First-principles data

CCSD(T)//ωB97X-D3(BJ) run on gas-phase dissociation OsMe → Os + CH3 (remark: not checked against measurements) finished: BDE at 0 K = 2.36 eV